| Crystal | Symmetry | System | Functional | Remark | Result |
|---|---|---|---|---|---|
| (111) surface of aluminum, initially bare, with 4.8 oxygen atoms added per square nanometer | - | recoil ejection of O from the surface, T = 0 K, cell area A = 0.83 nm², E_recoil = 9.763 eV, outward and ⊥ surface, O bound to 3 substrate Al atoms, height −0.01 Å relative to the topmost atom, single trajectory | r2SCAN molecular dynamics | - | force pulling the O back (at 60.09 fs) 0.78 eV/Å; force pulling the O back (at 76.22 fs) 0.48 eV/Å; force pulling the O back (at 94.17 fs) 0.26 eV/Å; force pulling the O back (at 115.17 fs) 0.24 eV/Å |
| hexagonal Co | #194 | (11-20) surface plane, 16.0 Å thick slab, relaxed (1×1) surface cell, cleaved between planes 1.23 Å apart, topmost Co atom | PBEsol | - | outward displacement from the bulk site -0.09 Å; lateral displacement from the bulk site 0.04 Å; Bader charge 0.03 e; shortest Co-Co distance 2.366 Å; atomic magnetic moment 1.90 μB |
| amorphous indium gallium oxide with an atomic In:Ga ratio of 1:5 | - | O atom (bonded to 1 In and 2 Ga; 3.28 Å from the defect) at an O vacancy with two H 4.2 and 7.2 Å away (charge +2; as one H on metal and a hydroxyl; the missing O was bonded to 3 Ga; the metals nearest to the vacant site are Ga at 1.9 Å, Ga at 2.2 Å, Ga at 2.3 Å, Ga at 3.0 Å and Ga at 3.0 Å) | r2SCAN | not checked against measurements; a learned potential made the glass; without the cell's charged background, about 0.2 eV higher per unit of positive charge; with the core hole its sign may differ | initial-state O 1s binding-energy shift (relative to its element's mean in the defect-free film) -0.56 eV; initial-state O 1s binding-energy shift (relative to the same atom without the defect) -0.09 eV |
| hexagonal NbN | #187 | vacancy-mediated K diffusion, on the Nb sublattice, in a pair with one Nb vacancy | PBEsol on r2SCAN geometries | not checked against measurements; a structure wasn't relaxed in its final electronic state; activation energies built on it missed their lab check | migration barrier (within the (001) plane) 3.12 eV; upper bound on the migration barrier (in all three dimensions) 3.43 eV; top of the highest hop in which the guest moves (above the lowest guest-vacancy pair) 0.37 eV |
| otherwise H-covered 3C-SiC(001)-2×1 | - | reaction NH2* → NH2(g) (desorption of a radical) at a surface Si atom, a neighbouring Si bears H, 1.52 nm² cell | ωB97M-V//r2SCAN+rVV10 | not checked against measurements | desorption energy 4.50 eV |
| aqueous cleavage of the Si-H bond of SiH(CH3)2-H (a cluster model of hydrogen-rich SiC or SiCO) by water | - | direct mechanism in pure water, no adduct, 3 extra explicit H2O | ωB97M-V/C-PCM//B3LYP-D4 | this method missed its lab check | Gibbs energy barrier at 25 °C (largest rise from the reactants or any minimum reached first) 157.6 kJ/mol; log10 of the Eyring rate per bond in s⁻¹ (25 °C, in pure water) -14.8 |
| aqueous reaction H15FSi10 (SMILES F[Si]12[SiH2][SiH]3[SiH2][SiH]([SiH2][SiH]([SiH2]3)[SiH2]1)[SiH2]2) + HOCl → HCl + H15FOSi10 (SMILES F[Si]12O[SiH2][SiH]3[SiH2][SiH]([SiH2][SiH]([SiH2]3)[SiH2]1)[SiH2]2) | - | undissociated solutes at 1 mol L⁻¹ in pure water, no explicit solvent molecules | PBE0-D3(BJ)/SMD//B3LYP-D4 | checked against only a few measurements | Gibbs energy of reaction at 25 °C -390.0 kJ/mol |
| wurtzite Zn0.67Mg0.33O with La on 4.17% of the cation sites and compensating vacancies on 2.08% of the cation sites | - | stress-free, one quasi-random Zn29Mg16La2O48 cell, single domain | LDA | not checked against measurements | piezoelectric constant e33 1.66 C/m²; piezoelectric constant e31 -0.45 C/m²; piezoelectric constant e15 -0.44 C/m²; piezoelectric constant e31,f of a clamped film -1.37 C/m² |
| orthorhombic ZrSi2 | #63 | migration of the O interstitial, direction of maximum diffusivity [100], in O2 at 1 bar, extrapolated from infinite dilution, compound phases not considered | r2SCAN+rVV10 + harmonic transition-state theory on rescaled r2SCAN geometries and vibrations | not checked against measurements; an unconverged hop may be higher; beyond the dilute limit, so only a formal value | log10 of the permeability in atoms/(m s) (100 °C) 27.5; log10 of the permeability in atoms/(m s) (400 °C) 23.1; log10 of the permeability in atoms/(m s) (800 °C) 21.2 |
| amorphous gallium zinc oxide with an atomic Ga:Zn ratio of 1:5 | - | O atom (bonded to 4 Zn; 2.71 Å from the defect) at an O vacancy (charge 0; the missing O was bonded to 1 Ga and 3 Zn; nearest metals Ga at 1.6 Å, Zn at 1.7 Å, Zn at 2.6 Å, Zn at 2.8 Å and Ga at 3.2 Å) | LAK on r2SCAN geometries | such values missed their lab check; a learned potential made the glass; the sign means little, as η is near 1 | quadrupole coupling C_Q of ¹⁷O 2.85 MHz |
| InAs(110) surface without adsorbates | - | recoil ejection of As from the surface, outward normal impulse on an outermost arsenic atom bound to the surface via 3 indium neighbors, recoil energy 6.863 eV, one trajectory in a 1.57 nm² simulation cell at 0 K | r2SCAN molecular dynamics | - | magnetic moment within the As's atomic spheres (at 142.08 fs) 1.20 μB; magnetic moment within the As's atomic spheres (at 178.83 fs) 1.25 μB |
| monoclinic HfO2 | P21/c | Ca on Hf's site next to Zr on Hf's site, charge -2, atom: O with 1 Zr at 1.96 Å, 1 Hf at 2.05 Å and 1 Ca at 2.21 Å, 2.0 Å from the defect | HSE06 ΔSCF on r2SCAN geometries | such values missed their lab check | core-level O 1s binding-energy shift (relative to the same site in the perfect crystal) -1.03 eV; core-level O 1s binding-energy shift (relative to the mean over O's sites in the perfect crystal) -1.29 eV |
| bare (10-10) face of GaN | - | C atom (bonded to O and 2 C, and to N of the surface) of intact adsorbed hexafluoroacetylacetone (enol), surface concentration Γ = 1.01 nm⁻² | r2SCAN ΔSCF on r2SCAN+rVV10 geometries | not checked against measurements; at best metastable, as a reacted form is lower | core-level C 1s binding-energy shift (relative to C bonded to O and 2 C in gaseous Hhfac, 1.23, 1.43 and 1.54 Å from its heavy neighbours) -1.63 eV; initial-state part of the C 1s shift (relative to C bonded to O and 2 C in gaseous Hhfac, 1.23, 1.43 and 1.54 Å from its heavy neighbours) 0.07 eV; final-state (screening) part of the C 1s shift (relative to C bonded to O and 2 C in gaseous Hhfac, 1.23, 1.43 and 1.54 Å from its heavy neighbours) -1.70 eV |
| amorphous indium zinc oxide with an atomic In:Zn ratio of 1:5 | - | O atom (bonded to 4 Zn; 2.97 Å from the defect) at an O vacancy holding two H (charge +2; as one H on metal and a hydroxyl; the missing O was bonded to 2 In and 2 Zn; nearest metals Zn at 1.8 Å, In at 2.4 Å, In at 2.4 Å, Zn at 2.8 Å and Zn at 3.6 Å) | HSE06 on r2SCAN geometries | such values missed their lab check; a learned potential made the glass | quadrupole coupling C_Q of ¹⁷O 1.87 MHz |
| amorphous 1:4:1 indium-gallium-zinc oxide | - | O atom (of a hydroxyl; neighbours Ga at 1.87 Å (which has 4 O), Ga at 2.15 Å (5 O), In at 2.34 Å (6 O); H at 0.995 Å; 1.0 Å from the defect) at interstitial H (charge +1; as a hydroxyl; nearest metals Ga at 2.2 Å, Zn at 2.4 Å, Ga at 2.7 Å, In at 2.8 Å and In at 2.9 Å) | r2SCAN with a full core hole | such values missed their lab check; a learned potential made the glass | shift of the onset of the O K-edge absorption (relative to the same atom without the defect) 1.90 eV; shift of the centroid of the O K-edge absorption (relative to the same atom without the defect) 0.97 eV |
| BH3 adsorbed on Mo(321) with a precoverage of 3.6 N(CH3)2 nm⁻² | - | 1.11 nm² surface supercell | RPBE//rev-vdW-DF2 | the same calculation in rev-vdW-DF2 missed its lab check on clean surfaces | adsorption energy (negative if bound) -1.88 eV; change in adsorption energy from the clean surface (positive if weaker) 0.41 eV |
| solid Fe(C11H11ClSi) (C11H11ClSi has SMILES C[Si](Cl)(c1ccc[cH-]1)c1ccc[cH-]1) | - | molecular crystal, Cc symmetry, 2 formula units per primitive cell | PBE0-D4//rev-vdW-DF2 | the same calculation in rev-vdW-DF2 missed its lab check on differences between like compounds; melting and decomposition are ignored; this method overstates metal-organics' vapor pressures, on average over tenfold | log10 of the vapor pressure in Pa (25 °C) -0.1; log10 of the vapor pressure in Pa (50 °C) 1.1; log10 of the vapor pressure in Pa (100 °C) 3.0; log10 of the vapor pressure in Pa (150 °C) 4.4; sublimation temperature at a vapor pressure of 1 Torr 349 K |
| H-terminated Si0.5Ge0.5(100)-(2×1) with one H per dimer atom | - | etch step F2(g) → 2 F (together on its neighbour Si), with the surface's Si-Si and Si-Ge parted, and Si-Ge formed (the first reaction of F2 near the Si-Si back bond of (*Ge)(*GeH)(*Si)SiH), near the site: one Si that starts bonded to Si at 2.36, Si at 2.36, Si at 2.39 and Ge at 2.41 Å, 1.22 nm² cell | HSE06-D3(BJ)//r2SCAN+rVV10 | its k-points omit Γ, so the gap may be too wide; one random arrangement of the alloy | calculated gap of the thin slab with its surface states (before the step) 2.07 eV; highest occupied level of the slab (before the step, relative to vacuum) -5.27 eV; lowest unoccupied level of the slab (before the step, relative to vacuum) -3.20 eV; calculated gap of the thin slab with its surface states (with the products adsorbed) 2.01 eV |
| Y-Ta co-doped m-HfO2 (P21/c), 6.25 cat% Y and 6.25 cat% Ta | - | Hf28Y2Ta2O64 SQS supercell, one configuration, matched to the polar phase's (001) plane at -2% biaxial strain, own lowest-energy orientation | PBEsol | not checked against measurements | energy relative to the polar Pca21 film -43.7 meV per formula unit |
| cubic Nb | #229 | tensile loading in the [111] direction, uniaxial stress state | r2SCAN | this method missed its lab check; in r2SCAN an instability sets in before the peak | ideal tensile strength (first peak of the true stress) 28.3 GPa; ratio of the ideal strength to the Young's modulus 0.888 |
| aqueous Si(OSiH3)3-OSiH3 + H3PO4 + H3O⁺ reaction (Si–O cleavage, SiO2 cluster model) | - | 3 extra explicit H2O, [preassociated etchant] = 1 M, associative mechanism | LC-ωPBE-D3(BJ)/SMD//B3LYP-D4 | this method missed its lab check | Gibbs energy barrier at 25 °C (largest rise from the reactants or any minimum reached first) 75.9 kJ/mol; log10 of the Eyring rate per bond in s⁻¹ (25 °C, 1 mol/L of preassociated etchant) -0.5 |
| reaction Ru(Me-amd)2(CO)2* + O* → Ru(Me-amd)(CO)2* + CH3NC(CH3)(O)NCH3* on Ru(10-15) precovered with 5.9 O per nm² | - | 1.69 nm² cell, Me-amd: N,N'-dimethylacetamidinate | rev-vdW-DF2 | this method missed its lab check on clean surfaces' barriers; the layer rearranges into a higher form than its reference, and a lower one may exist; the search may have missed a lower arrangement of the layer; the path's real top is probably higher; only an estimate, as no saddle converged | activation barrier from the separately adsorbed reactants 1.29 eV |
| bare TiN(100) | - | surface Ti atom (bonded to 5 N, and to Cl of the adsorbate; 0.1 Å below the adsorbate-free surface's top heavy atom; one of 2 alike) beside reacted SiMe2Cl2 (split into C2H6ClSi (on Ti) and Cl (on Ti)), coverage 0.86 per nm² | PBEsol ΔSCF on r2SCAN+rVV10 geometries | its lab check passed, but had no case like this; other products may be lower | core-level Ti 2p3/2 binding-energy shift (relative to the substrate's own line) 0.19 eV |
| hydroxyl-covered monoclinic ZrO2(001) with 7.5 bridged OH groups per nm² | - | band of the O-H stretch of weakly hydrogen-bonded OH bonded to two Zr (2 modes per cell) at the reacting site after the step O-H* + HfCl4 → O-HfCl3* + HCl, 1.1 nm² supercell | rev-vdW-DF2 | the product may have lower forms | mean length of the stretching bonds 0.976 Å |
| α-cristobalite SiO2(101) with 2.4 OSiMe3 and 2.4 OH per nm² | - | reaction O-H* + AlMe3 → O-AlMe2* + CH4 (first ligand exchange), 1.63 nm² cell | RPBE//r2SCAN+rVV10 | not checked against measurements; includes a rearrangement after desorption | desorption energy of the gaseous product -0.95 eV |
| Zr–O bond cleavage in Zr(OH)F2-OZr(OH)3 (a cluster model of ZrO2) by OH⁻ in aqueous solution | - | reactants plus 3 explicit H2O, etchant conc. 1 M, hydrolysis route | ωB97M-V/SMD//B3LYP-D4 | this method missed its lab check; includes the metal's uptake of water; the metal may hold too few waters; forms with a further bridge, which can be much lower, were left out | Gibbs energy of the reactant complex relative to the separated reactants (25 °C) -151.1 kJ/mol; Gibbs energy of the transition state relative to the separated reactants (Zr-O breaks, 25 °C) -88.7 kJ/mol; Gibbs energy of the product complex relative to the separated reactants (25 °C) -104.9 kJ/mol |
| amorphous 2:1:3 indium-gallium-zinc oxide | - | O atom (bonded to 2 In and 1 Ga at 1.86 to 2.18 Å), non-defective cell, melt-quench realization 7 | LAK on r2SCAN geometries | such values missed their lab check; a learned potential made the glass | quadrupole coupling C_Q of ¹⁷O 3.70 MHz |
| hydrogen interstitial (H_i) in amorphous In-Zn oxide with In:Zn = 1:3 | - | mean value over samples | HISS + transition-state theory with r2SCAN prefactors | a learned potential made the glass; the activation energy is too high, to judge by measurements | log10 of the defect's diffusivity in cm²/s (charge +1, at 100 °C) -18.9 |
| Br-Si(100)(2×1) with one Si-Br bond on each dimer atom | - | one impact of a neutral 50 eV Ar atom, incident at 75° from the normal, on a line that passes 1.18 Å from Br 2.1 Å above the top and 0.66 Å from Br 2.1 Å above the top, slab at 0 K | r2SCAN molecular dynamics | not checked against measurements; one trajectory, not a mean | number of the slab's bonds left broken 0.00 |
| amorphous Nb2O5 | - | reaction Nb-O + H2 → Nb-H + H-O of one molecule with one Nb-O bond, at one 1.86 Å bond picked as typical, with the attacked Nb bonded to 6 O, and the leaving O to 2 Nb at an angle of 145° to the bond | rev-vdW-DF2 on r2SCAN+rVV10 geometries | the same calculation in r2SCAN+rVV10 missed its lab check on reaction energies; a learned potential made the glass; other bonds change too; the search is unsure in glasses with a metal; reducing the cations instead may be far more favourable; the attacked bond doesn't fully break | reaction energy (from the free gas and the empty glass, negative if favourable) 0.91 eV |
| amorphous indium gallium oxide with an atomic In:Ga ratio of 3:1 | - | O atom (bonded to 3 In and 1 Ga; 3.40 Å from the defect) at interstitial H (charge +1; as a hydroxyl; nearest metals In at 2.7 Å, In at 2.7 Å, In at 2.8 Å, Ga at 3.1 Å and In at 3.5 Å) | HSE06 on r2SCAN geometries | such values missed their lab check; a learned potential made the glass | quadrupole coupling C_Q of ¹⁷O 2.81 MHz |
| 4H-SiC (P63mc) with Be on 2.78% of the C sites (1.3×10²¹ cm⁻³) | - | periodic array of neutral dopants, site beside 4 Si (quasi-cubic), at the undoped r2SCAN lattice, site symmetry 3m, no spin-orbit coupling | r2SCAN | not checked against measurements; another form is close in energy, and other methods may prefer it; the valence band edge is ill-defined | calculated mean energy of the majority-spin Be p level in the gap (above the valence band edge) 0.55 eV; calculated bottom of the majority-spin Be p level in the gap (above the valence band edge) 0.31 eV; calculated top of the majority-spin Be p level in the gap (above the valence band edge) 0.70 eV; filling of the majority-spin Be p level in the gap 100 %; share on Be of the majority-spin Be p level in the gap 27 % |